Computed values

We ran DFT-r2SCAN on orthorhombic Ag3 Ga8 Y3 (Immm, No. 71) and found that its electronic density of states at the Fermi level N(E_F) is 0.21 per eV per atom.